With a collision-limit estimate on ωB97M-V//PBE0-D3(BJ), we obtain for the gas-phase reaction SbMe3 → SbMe2 + Me (remark: not checked against measurements) a log10 of an upper bound on the high-pressure rate constant in s⁻¹ (200 °C) of -9.0, a log10 of an upper bound on the high-pressure rate constant in s⁻¹ (300 °C) of -4.3 and a log10 of an upper bound on the high-pressure rate constant in s⁻¹ (400 °C) of -0.9. Calculations on the gas-phase reaction Rh(MeCp)(CO)2 → Rh(CO)2 + MeCp with a collision-limit estimate on PBE0-D3(BJ) (remark: not checked against measurements) yield a log10 of an upper bound on the high-pressure rate constant in s⁻¹ (200 °C) of -18.4, a log10 of an upper bound on the high-pressure rate constant in s⁻¹ (300 °C) of -11.6 and a log10 of an upper bound on the high-pressure rate constant in s⁻¹ (400 °C) of -6.8. Calculations on the gas-phase reaction AlCl2(Me-amd) → AlCl2 + Me-amd (Me-amd: N,N'-dimethylacetamidinato) with a collision-limit estimate on ωB97M(2)//PBE0-D3(BJ) (remark: not checked against measurements) yield a log10 of an upper bound on the high-pressure rate constant in s⁻¹ (200 °C) of -37.7, a log10 of an upper bound on the high-pressure rate constant in s⁻¹ (300 °C) of -27.6 and a log10 of an upper bound on the high-pressure rate constant in s⁻¹ (400 °C) of -20.5. Calculations on the gas-phase reaction SnH3(OtBu) → SnH2(OtBu) + H with a collision-limit estimate on CCSD(T)//PBE0-D3(BJ) (remark: not checked against measurements) yield a log10 of an upper bound on the high-pressure rate constant in s⁻¹ (200 °C) of -17.7, a log10 of an upper bound on the high-pressure rate constant in s⁻¹ (300 °C) of -11.7 and a log10 of an upper bound on the high-pressure rate constant in s⁻¹ (400 °C) of -7.4. Calculations on the gas-phase reaction MoCpH(CO)3 → MoH(CO)3 + Cp with a collision-limit estimate on CCSD(T)//PBE0-D3(BJ) (remark: not checked against measurements) yield a log10 of an upper bound on the high-pressure rate constant in s⁻¹ (200 °C) of -36.0, a log10 of an upper bound on the high-pressure rate constant in s⁻¹ (300 °C) of -26.1 and a log10 of an upper bound on the high-pressure rate constant in s⁻¹ (400 °C) of -19.1. Calculations on the gas-phase reaction Pd(PF3)4 → Pd(PF3)3 + PF3 with a collision-limit estimate on PBE0-D3(BJ) (remark: not checked against measurements) yield a log10 of an upper bound on the high-pressure rate constant in s⁻¹ (200 °C) of 11.4. Calculations on the gas-phase reaction TaCl4(NMe2) → TaCl4 + NMe2 with a collision-limit estimate on PBE0-D3(BJ) (remark: not checked against measurements) yield a log10 of an upper bound on the high-pressure rate constant in s⁻¹ (200 °C) of -13.4, a log10 of an upper bound on the high-pressure rate constant in s⁻¹ (300 °C) of -7.7 and a log10 of an upper bound on the high-pressure rate constant in s⁻¹ (400 °C) of -3.8. Calculations on the gas-phase reaction Cr(C6H6)(CO)3 → Cr(CO)3 + C6H6 with a collision-limit estimate on r²SCAN-D4//PBE0-D3(BJ) (remark: not checked against measurements; a ground state's spin is unsure) yield a log10 of an upper bound on the high-pressure rate constant in s⁻¹ (200 °C) of -12.6, a log10 of an upper bound on the high-pressure rate constant in s⁻¹ (300 °C) of -6.7 and a log10 of an upper bound on the high-pressure rate constant in s⁻¹ (400 °C) of -2.5. With a collision-limit estimate on CCSD(T)//PBE0-D3(BJ), we obtain for the gas-phase reaction AlCl3(py) → AlCl3 + pyridine (py: pyridine) (remark: not checked against measurements) a log10 of an upper bound on the high-pressure rate constant in s⁻¹ (200 °C) of -0.7, a log10 of an upper bound on the high-pressure rate constant in s⁻¹ (300 °C) of 2.6 and a log10 of an upper bound on the high-pressure rate constant in s⁻¹ (400 °C) of 4.9. Calculations on the gas-phase reaction Ni(MeCp)(allyl) → Ni(MeCp) + allyl with a collision-limit estimate on ωB97M-V//PBE0-D3(BJ) (remark: not checked against measurements; unsure, as CCSD(T) disagrees) yield a log10 of an upper bound on the high-pressure rate constant in s⁻¹ (200 °C) of -11.7, a log10 of an upper bound on the high-pressure rate constant in s⁻¹ (300 °C) of -6.2 and a log10 of an upper bound on the high-pressure rate constant in s⁻¹ (400 °C) of -2.3. Calculations on the gas-phase reaction InMe3(NH3) → InMe3 + NH3 with a collision-limit estimate on ωB97M-V//PBE0-D3(BJ) (remark: not checked against measurements) yield a log10 of an upper bound on the high-pressure rate constant in s⁻¹ (200 °C) of 10.1, a log10 of an upper bound on the high-pressure rate constant in s⁻¹ (300 °C) of 11.3 and a log10 of an upper bound on the high-pressure rate constant in s⁻¹ (400 °C) of 12.1. With a collision-limit estimate on PBE0-D3(BJ), we obtain for the gas-phase reaction [GaMe2F]2 → 2 GaMe2F (remark: not checked against measurements) a log10 of an upper bound on the high-pressure rate constant in s⁻¹ (200 °C) of 2.8, a log10 of an upper bound on the high-pressure rate constant in s⁻¹ (300 °C) of 5.7 and a log10 of an upper bound on the high-pressure rate constant in s⁻¹ (400 °C) of 7.8. With a collision-limit estimate on ωB97M-V//PBE0-D3(BJ), we obtain for the gas-phase reaction SeMeCl → SeMe + Cl (remark: not checked against measurements) a log10 of an upper bound on the high-pressure rate constant in s⁻¹ (200 °C) of -12.4, a log10 of an upper bound on the high-pressure rate constant in s⁻¹ (300 °C) of -7.4 and a log10 of an upper bound on the high-pressure rate constant in s⁻¹ (400 °C) of -4.0. Calculations on the gas-phase reaction BMe2(OH) → BMe(OH) + Me with a collision-limit estimate on ωB97M(2)//PBE0-D3(BJ) (remark: not checked against measurements) yield a log10 of an upper bound on the high-pressure rate constant in s⁻¹ (200 °C) of -29.7, a log10 of an upper bound on the high-pressure rate constant in s⁻¹ (300 °C) of -21.3 and a log10 of an upper bound on the high-pressure rate constant in s⁻¹ (400 °C) of -15.4. Calculations on the gas-phase reaction HfEt(NMe2)3 → HfEt(NMe2)2 + NMe2 with a collision-limit estimate on ωB97M(2)//PBE0-D3(BJ) (remark: not checked against measurements) yield a log10 of an upper bound on the high-pressure rate constant in s⁻¹ (200 °C) of -25.7, a log10 of an upper bound on the high-pressure rate constant in s⁻¹ (300 °C) of -17.7 and a log10 of an upper bound on the high-pressure rate constant in s⁻¹ (400 °C) of -12.1. With a collision-limit estimate on ωB97M-V//PBE0-D3(BJ), we obtain for the gas-phase reaction VO(NEt2)3 → VO(NEt2)2 + NEt2 (remark: not checked against measurements) a log10 of an upper bound on the high-pressure rate constant in s⁻¹ (200 °C) of -8.3, a log10 of an upper bound on the high-pressure rate constant in s⁻¹ (300 °C) of -3.2 and a log10 of an upper bound on the high-pressure rate constant in s⁻¹ (400 °C) of 0.4. With a collision-limit estimate on r²SCAN-D4//PBE0-D3(BJ), we obtain for the gas-phase reaction Bi(CF3)Cl2 → BiCl2 + CF3 (remark: not checked against measurements) a log10 of an upper bound on the high-pressure rate constant in s⁻¹ (200 °C) of -0.1, a log10 of an upper bound on the high-pressure rate constant in s⁻¹ (300 °C) of 3.2 and a log10 of an upper bound on the high-pressure rate constant in s⁻¹ (400 °C) of 5.5. Calculations on the gas-phase reaction Co(nacnac)2 → Co(nacnac) + nacnac (nacnac: N,N'-dimethyl-2,4-pentanediiminato) with a collision-limit estimate on ωB97M(2)//PBE0-D3(BJ) (remark: not checked against measurements) yield a log10 of an upper bound on the high-pressure rate constant in s⁻¹ (200 °C) of -24.0, a log10 of an upper bound on the high-pressure rate constant in s⁻¹ (300 °C) of -16.1 and a log10 of an upper bound on the high-pressure rate constant in s⁻¹ (400 °C) of -10.5. Calculations on the gas-phase reaction SiF3(OiPr) → SiF2(OiPr) + F with a collision-limit estimate on ωB97M-V//PBE0-D3(BJ) (remark: not checked against measurements) yield a log10 of an upper bound on the high-pressure rate constant in s⁻¹ (200 °C) of -57.8, a log10 of an upper bound on the high-pressure rate constant in s⁻¹ (300 °C) of -44.7 and a log10 of an upper bound on the high-pressure rate constant in s⁻¹ (400 °C) of -35.4. With a collision-limit estimate on CCSD(T)//PBE0-D3(BJ), we obtain for the gas-phase reaction [SrMe2]2 → 2 SrMe2 (remark: not checked against measurements) a log10 of an upper bound on the high-pressure rate constant in s⁻¹ (200 °C) of -7.9, a log10 of an upper bound on the high-pressure rate constant in s⁻¹ (300 °C) of -3.3 and a log10 of an upper bound on the high-pressure rate constant in s⁻¹ (400 °C) of -0.1. With a collision-limit estimate on CCSD(T)//PBE0-D3(BJ), we obtain for the gas-phase reaction MnBr(CO)5 → MnBr(CO)4 + CO (remark: not checked against measurements) a log10 of an upper bound on the high-pressure rate constant in s⁻¹ (200 °C) of 5.3, a log10 of an upper bound on the high-pressure rate constant in s⁻¹ (300 °C) of 7.6 and a log10 of an upper bound on the high-pressure rate constant in s⁻¹ (400 °C) of 9.2. Calculations on the gas-phase reaction W(SiMe3)F5 → WF5 + SiMe3 with a collision-limit estimate on ωB97M(2)//PBE0-D3(BJ) (remark: not checked against measurements) yield a log10 of an upper bound on the high-pressure rate constant in s⁻¹ (200 °C) of -1.8, a log10 of an upper bound on the high-pressure rate constant in s⁻¹ (300 °C) of 1.9 and a log10 of an upper bound on the high-pressure rate constant in s⁻¹ (400 °C) of 4.6. With a collision-limit estimate on ωB97M(2)//PBE0-D3(BJ), we obtain for the gas-phase reaction Mo(CO)5(PH3) → Mo(CO)5 + PH3 (remark: not checked against measurements) a log10 of an upper bound on the high-pressure rate constant in s⁻¹ (200 °C) of 0.1, a log10 of an upper bound on the high-pressure rate constant in s⁻¹ (300 °C) of 2.9 and a log10 of an upper bound on the high-pressure rate constant in s⁻¹ (400 °C) of 5.0. With a collision-limit estimate on ωB97M(2)//PBE0-D3(BJ), we obtain for the gas-phase reaction Co(CO)2(NO)(PMe3) → Co(CO)(NO)(PMe3) + CO (remark: not checked against measurements; the functionals disagree widely; far from the other functionals) a log10 of an upper bound on the high-pressure rate constant in s⁻¹ (200 °C) of -13.7, a log10 of an upper bound on the high-pressure rate constant in s⁻¹ (300 °C) of -8.0 and a log10 of an upper bound on the high-pressure rate constant in s⁻¹ (400 °C) of -4.1.